Relaxed structures from a DFT study of the reaction SiH2I2(g) → SiH2I* + I* (dissociative adsorption) at neighbouring atoms of two dimers in one row (bare Si and bare Si) on otherwise H-covered Si(001)-2×1

They can include metastable forms and reference structures, such as a clean host or a free molecule. Learned potentials proposed many of the starting structures, and made any amorphous part.

A slab (H48I2Si113), relaxed in r2SCAN+rVV10 with the first 64 atoms held:
163
Lattice="15.3748 0 0 0 15.3748 0 0 0 27.5" pbc="T T F"
H 1.922 0.789 6
H 5.766 0.789 6
H 9.609 0.789 6
H 13.453 0.789 6
H 1.922 3.055 6
H 5.766 3.055 6
H 9.609 3.055 6
H 13.453 3.055 6
H 1.922 4.633 6
H 5.766 4.633 6
H 9.609 4.633 6
H 13.453 4.633 6
H 1.922 6.899 6
H 5.766 6.899 6
H 9.609 6.899 6
H 13.453 6.899 6
H 1.922 8.476 6
H 5.766 8.476 6
H 9.609 8.476 6
H 13.453 8.476 6
H 1.922 10.742 6
H 5.766 10.742 6
H 9.609 10.742 6
H 13.453 10.742 6
H 1.922 12.32 6
H 5.766 12.32 6
H 9.609 12.32 6
H 13.453 12.32 6
H 1.922 14.586 6
H 5.766 14.586 6
H 9.609 14.586 6
H 13.453 14.586 6
Si 1.922 1.922 6.968
Si 5.766 1.922 6.968
Si 9.609 1.922 6.968
Si 13.453 1.922 6.968
Si 1.922 5.766 6.968
Si 5.766 5.766 6.968
Si 9.609 5.766 6.968
Si 13.453 5.766 6.968
Si 1.922 9.609 6.968
Si 5.766 9.609 6.968
Si 9.609 9.609 6.968
Si 13.453 9.609 6.968
Si 1.922 13.453 6.968
Si 5.766 13.453 6.968
Si 9.609 13.453 6.968
Si 13.453 13.453 6.968
Si 0 1.922 8.327
Si 3.844 1.922 8.327
Si 7.687 1.922 8.327
Si 11.531 1.922 8.327
Si 0 5.766 8.327
Si 3.844 5.766 8.327
Si 7.687 5.766 8.327
Si 11.531 5.766 8.327
Si 0 9.609 8.327
Si 3.844 9.609 8.327
Si 7.687 9.609 8.327
Si 11.531 9.609 8.327
Si 0 13.453 8.327
Si 3.844 13.453 8.327
Si 7.687 13.453 8.327
Si 11.531 13.453 8.327
Si 3.875 0.001 9.683
Si 7.654 0 9.684
Si 11.567 0.001 9.682
Si 15.343 0 9.684
Si 3.876 3.844 9.684
Si 7.654 3.843 9.684
Si 11.567 3.843 9.682
Si 15.342 3.844 9.685
Si 3.874 7.687 9.684
Si 7.653 7.688 9.685
Si 11.563 7.688 9.685
Si 15.342 7.688 9.685
Si 3.875 11.53 9.684
Si 7.654 11.531 9.684
Si 11.566 11.53 9.684
Si 15.342 11.53 9.685
Si 1.922 0 10.959
Si 9.613 0.003 10.953
Si 1.922 3.843 10.959
Si 9.612 3.84 10.953
Si 1.921 7.688 10.96
Si 9.608 7.689 10.959
Si 1.922 11.53 10.961
Si 9.61 11.53 10.956
Si 5.763 0.002 11.123
Si 13.454 0 11.126
Si 5.765 3.843 11.125
Si 13.453 3.843 11.128
Si 5.763 7.687 11.125
Si 13.452 7.687 11.128
Si 5.764 11.53 11.125
Si 13.452 11.53 11.129
Si 1.923 1.921 12.275
Si 9.612 1.921 12.272
Si 1.922 5.765 12.275
Si 9.614 5.762 12.266
Si 1.922 9.609 12.278
Si 9.609 9.612 12.279
Si 1.923 13.452 12.276
Si 9.619 13.454 12.265
Si 5.765 1.922 12.527
Si 13.454 1.921 12.53
Si 5.763 5.765 12.525
Si 13.452 5.766 12.53
Si 5.756 9.608 12.529
Si 13.451 9.607 12.532
Si 5.756 13.455 12.52
Si 13.456 13.454 12.529
Si 7.794 13.473 13.74
Si 0.111 1.921 13.769
Si 3.735 1.921 13.77
Si 7.798 1.922 13.763
Si 11.422 1.921 13.769
Si 0.109 5.764 13.769
Si 3.734 5.765 13.77
Si 7.801 5.765 13.751
Si 11.418 5.765 13.768
Si 0.108 9.609 13.771
Si 3.731 9.611 13.778
Si 7.787 9.6 13.766
Si 11.418 9.606 13.777
Si 0.111 13.453 13.769
Si 3.733 13.452 13.772
Si 11.425 13.455 13.769
Si 8.405 11.547 14.938
Si 0.72 0 14.989
Si 3.129 0 14.991
Si 8.403 0.001 14.988
Si 10.811 0 14.99
Si 0.719 3.843 14.989
Si 3.127 3.843 14.99
Si 8.405 3.844 14.982
Si 10.812 3.843 14.987
Si 0.716 7.686 14.99
Si 3.124 7.685 14.992
Si 8.396 7.681 15
Si 10.809 7.682 14.999
Si 0.717 11.531 14.99
Si 3.126 11.533 14.998
Si 10.816 11.534 14.99
H 0.183 -0.001 16.382
H 0.182 3.843 16.383
H 3.665 3.845 16.383
H 7.871 3.833 16.376
H 11.346 3.844 16.381
H 0.18 7.685 16.383
H 3.654 7.681 16.388
H 11.35 7.678 16.388
H 0.177 11.533 16.381
H 3.658 11.535 16.392
H 11.305 11.539 16.399
H 3.666 15.373 16.384
H 7.856 15.366 16.375
H 11.346 15.373 16.383
Si 7.353 7.508 17.099
H 6.236 8.473 17.237
I 7.458 11.657 17.229
H 6.811 6.136 17.261
I 8.912 7.87 18.96

A slab (H48I2Si113), relaxed in r2SCAN+rVV10 with the first 64 atoms held:
163
Lattice="15.3748 0 0 0 15.3748 0 0 0 27.5" pbc="T T F"
H 1.922 0.789 6
H 5.766 0.789 6
H 9.609 0.789 6
H 13.453 0.789 6
H 1.922 3.055 6
H 5.766 3.055 6
H 9.609 3.055 6
H 13.453 3.055 6
H 1.922 4.633 6
H 5.766 4.633 6
H 9.609 4.633 6
H 13.453 4.633 6
H 1.922 6.899 6
H 5.766 6.899 6
H 9.609 6.899 6
H 13.453 6.899 6
H 1.922 8.476 6
H 5.766 8.476 6
H 9.609 8.476 6
H 13.453 8.476 6
H 1.922 10.742 6
H 5.766 10.742 6
H 9.609 10.742 6
H 13.453 10.742 6
H 1.922 12.32 6
H 5.766 12.32 6
H 9.609 12.32 6
H 13.453 12.32 6
H 1.922 14.586 6
H 5.766 14.586 6
H 9.609 14.586 6
H 13.453 14.586 6
Si 1.922 1.922 6.968
Si 5.766 1.922 6.968
Si 9.609 1.922 6.968
Si 13.453 1.922 6.968
Si 1.922 5.766 6.968
Si 5.766 5.766 6.968
Si 9.609 5.766 6.968
Si 13.453 5.766 6.968
Si 1.922 9.609 6.968
Si 5.766 9.609 6.968
Si 9.609 9.609 6.968
Si 13.453 9.609 6.968
Si 1.922 13.453 6.968
Si 5.766 13.453 6.968
Si 9.609 13.453 6.968
Si 13.453 13.453 6.968
Si 0 1.922 8.327
Si 3.844 1.922 8.327
Si 7.687 1.922 8.327
Si 11.531 1.922 8.327
Si 0 5.766 8.327
Si 3.844 5.766 8.327
Si 7.687 5.766 8.327
Si 11.531 5.766 8.327
Si 0 9.609 8.327
Si 3.844 9.609 8.327
Si 7.687 9.609 8.327
Si 11.531 9.609 8.327
Si 0 13.453 8.327
Si 3.844 13.453 8.327
Si 7.687 13.453 8.327
Si 11.531 13.453 8.327
Si 3.872 0.001 9.681
Si 7.652 0 9.682
Si 11.561 -0.001 9.685
Si 15.339 0.001 9.681
Si 3.883 3.845 9.689
Si 7.657 3.843 9.687
Si 11.562 3.842 9.685
Si 15.341 3.844 9.686
Si 3.876 7.686 9.682
Si 7.653 7.688 9.686
Si 11.558 7.688 9.687
Si 15.339 7.687 9.684
Si 3.879 11.53 9.684
Si 7.658 11.531 9.683
Si 11.569 11.533 9.679
Si 15.343 11.531 9.683
Si 1.918 0.005 10.955
Si 9.604 0.008 10.96
Si 1.923 3.847 10.957
Si 9.61 3.854 10.963
Si 1.92 7.684 10.955
Si 9.604 7.681 10.966
Si 1.923 11.529 10.957
Si 9.616 11.525 10.951
Si 5.761 0.01 11.118
Si 13.452 0.005 11.124
Si 13.45 3.848 11.126
Si 5.773 3.856 11.138
Si 5.76 7.674 11.124
Si 13.45 7.681 11.125
Si 5.77 11.519 11.126
Si 13.454 11.526 11.124
Si 1.921 1.925 12.274
Si 9.606 1.928 12.276
Si 1.922 5.766 12.278
Si 9.589 5.767 12.292
Si 1.92 9.606 12.271
Si 9.617 9.615 12.279
Si 9.618 13.446 12.266
Si 1.916 13.456 12.266
Si 5.768 1.925 12.529
Si 13.449 1.926 12.528
Si 13.433 5.765 12.535
Si 5.775 9.593 12.524
Si 13.449 9.603 12.524
Si 5.747 13.454 12.505
Si 13.459 13.454 12.516
Si 5.799 5.772 12.555
Si 7.77 13.483 13.747
Si 0.106 1.925 13.766
Si 3.735 1.927 13.767
Si 7.796 1.938 13.773
Si 11.418 1.935 13.771
Si 0.099 5.763 13.762
Si 3.745 5.766 13.764
Si 11.402 5.787 13.778
Si 7.82 5.86 13.823
Si 7.799 9.428 13.768
Si 0.105 9.605 13.762
Si 3.738 9.6 13.762
Si 11.427 9.558 13.773
Si 0.109 13.456 13.765
Si 3.728 13.462 13.757
Si 11.433 13.461 13.76
Si 8.459 11.46 14.707
Si 10.851 11.513 14.942
Si 0.716 0.003 14.985
Si 3.124 0.005 14.984
Si 8.415 0.009 14.988
Si 10.822 0.003 14.984
Si 0.716 3.847 14.986
Si 3.125 3.849 14.987
Si 8.388 3.877 14.983
Si 10.799 3.857 14.987
Si 0.704 7.684 14.984
Si 3.11 7.681 14.982
Si 10.718 7.679 15.015
Si 0.714 11.529 14.978
Si 3.121 11.534 14.96
Si 8.298 7.682 15.296
H 5.686 9.256 16.08
H 11.402 7.692 16.346
H 0.182 3.844 16.381
H 3.659 3.845 16.382
H 7.872 3.834 16.386
H 11.339 3.841 16.38
H 0.175 7.69 16.38
H 3.63 7.685 16.387
H 0.194 11.531 16.378
H 11.226 11.537 16.388
H 3.656 11.56 16.357
H 7.873 15.348 16.38
H 0.182 15.372 16.38
H 3.662 15.367 16.378
H 11.349 15.363 16.381
I 7.725 11.365 17.396
Si 5.889 9.629 17.489
H 4.771 10.378 18.093
I 6.453 7.822 18.98

A slab (H48I2Si113), relaxed in r2SCAN+rVV10 with the first 64 atoms held:
163
Lattice="15.3748 0 0 0 15.3748 0 0 0 27.5" pbc="T T F"
H 1.922 0.789 6
H 5.766 0.789 6
H 9.609 0.789 6
H 13.453 0.789 6
H 1.922 3.055 6
H 5.766 3.055 6
H 9.609 3.055 6
H 13.453 3.055 6
H 1.922 4.633 6
H 5.766 4.633 6
H 9.609 4.633 6
H 13.453 4.633 6
H 1.922 6.899 6
H 5.766 6.899 6
H 9.609 6.899 6
H 13.453 6.899 6
H 1.922 8.476 6
H 5.766 8.476 6
H 9.609 8.476 6
H 13.453 8.476 6
H 1.922 10.742 6
H 5.766 10.742 6
H 9.609 10.742 6
H 13.453 10.742 6
H 1.922 12.32 6
H 5.766 12.32 6
H 9.609 12.32 6
H 13.453 12.32 6
H 1.922 14.586 6
H 5.766 14.586 6
H 9.609 14.586 6
H 13.453 14.586 6
Si 1.922 1.922 6.968
Si 5.766 1.922 6.968
Si 9.609 1.922 6.968
Si 13.453 1.922 6.968
Si 1.922 5.766 6.968
Si 5.766 5.766 6.968
Si 9.609 5.766 6.968
Si 13.453 5.766 6.968
Si 1.922 9.609 6.968
Si 5.766 9.609 6.968
Si 9.609 9.609 6.968
Si 13.453 9.609 6.968
Si 1.922 13.453 6.968
Si 5.766 13.453 6.968
Si 9.609 13.453 6.968
Si 13.453 13.453 6.968
Si 0 1.922 8.327
Si 3.844 1.922 8.327
Si 7.687 1.922 8.327
Si 11.531 1.922 8.327
Si 0 5.766 8.327
Si 3.844 5.766 8.327
Si 7.687 5.766 8.327
Si 11.531 5.766 8.327
Si 0 9.609 8.327
Si 3.844 9.609 8.327
Si 7.687 9.609 8.327
Si 11.531 9.609 8.327
Si 0 13.453 8.327
Si 3.844 13.453 8.327
Si 7.687 13.453 8.327
Si 11.531 13.453 8.327
Si 3.871 0.001 9.679
Si 7.651 0 9.681
Si 11.565 0 9.682
Si 15.342 0.001 9.682
Si 3.881 3.845 9.688
Si 7.655 3.843 9.686
Si 11.562 3.843 9.685
Si 15.34 3.844 9.686
Si 3.875 7.686 9.682
Si 7.653 7.689 9.687
Si 11.558 7.689 9.689
Si 15.339 7.687 9.686
Si 3.879 11.529 9.684
Si 7.658 11.531 9.683
Si 11.571 11.532 9.679
Si 15.343 11.53 9.684
Si 1.92 0.002 10.959
Si 9.607 0.013 10.952
Si 1.922 3.846 10.957
Si 9.609 3.854 10.959
Si 1.92 7.685 10.957
Si 9.604 7.684 10.968
Si 1.924 11.527 10.958
Si 9.618 11.522 10.95
Si 5.759 0.009 11.116
Si 13.454 0.005 11.124
Si 13.45 3.85 11.128
Si 5.771 3.854 11.135
Si 5.759 7.675 11.123
Si 13.45 7.683 11.128
Si 5.77 11.516 11.125
Si 13.454 11.524 11.127
Si 1.92 1.924 12.274
Si 9.607 1.93 12.274
Si 1.922 5.766 12.278
Si 9.585 5.766 12.288
Si 1.924 9.606 12.275
Si 9.613 9.616 12.288
Si 1.921 13.452 12.271
Si 9.624 13.452 12.251
Si 5.765 1.924 12.526
Si 13.449 1.926 12.528
Si 5.794 5.77 12.55
Si 13.434 5.768 12.539
Si 5.772 9.593 12.525
Si 13.449 9.602 12.533
Si 5.741 13.454 12.499
Si 13.464 13.453 12.516
Si 7.774 13.49 13.72
Si 0.107 1.925 13.767
Si 3.734 1.926 13.765
Si 7.794 1.937 13.768
Si 11.417 1.936 13.77
Si 0.102 5.766 13.765
Si 3.743 5.767 13.762
Si 11.397 5.784 13.775
Si 7.813 5.855 13.815
Si 7.791 9.425 13.776
Si 0.11 9.603 13.767
Si 3.741 9.598 13.766
Si 11.424 9.556 13.786
Si 0.112 13.453 13.769
Si 3.73 13.454 13.768
Si 11.433 13.467 13.753
Si 8.455 11.467 14.681
Si 10.844 11.523 14.94
Si 0.717 0.003 14.985
Si 3.126 0.004 14.984
Si 8.413 0.005 14.979
Si 10.819 0.004 14.982
Si 0.718 3.847 14.986
Si 3.127 3.849 14.984
Si 8.383 3.876 14.979
Si 10.794 3.856 14.986
Si 0.719 7.683 14.989
Si 3.127 7.681 14.991
Si 10.694 7.67 15.011
Si 0.72 11.527 14.983
Si 3.13 11.524 14.979
Si 8.264 7.669 15.305
H 11.378 7.673 16.345
H 0.184 3.842 16.381
H 3.66 3.843 16.38
H 7.866 3.834 16.381
H 11.333 3.842 16.379
H 0.181 7.688 16.382
H 3.663 7.687 16.385
H 0.192 11.531 16.381
H 3.663 11.533 16.376
H 11.212 11.572 16.39
H 7.864 15.338 16.369
H 0.185 15.372 16.381
H 3.662 15.373 16.379
H 11.344 15.36 16.38
H 9.827 9.422 17.211
I 7.416 11.559 17.252
Si 9.078 10.01 18.332
H 9.882 10.901 19.192
I 7.94 8.376 19.687
